compound, space group, case, method, calculated band gap Eg [eV]
BaTe (barium telluride), No. 221, under an applied pressure of 1.5 GPa, HSE06 hybrid DFT, 1.39
AlAs4Ga2In, No. 8, constrained to the InGa2AlP4 lattice, HSE06 hybrid DFT, 1.74
AgO4VZn, No. 82, -, r2SCAN meta-GGA, 2.49
MoPt2, No. 139, constrained to the TaPt2 lattice, SCAN, 0.00
LiZrRhSn, F-43m, -, HSE06 hybrid DFT, 1.78
CGePbSn, No. 9, under an applied pressure of 5 GPa, r2SCAN meta-GGA, 0.00
CdCN2 (cadmium cyanamide), No. 166, "(11-20) biaxial strain, ε∥ = +3%, ε⊥ = 0", HSE06 hybrid DFT, 3.37
PtRu, No. 123, [100]–[001] shear strain: +5.4%, optB88-vdW, 0.00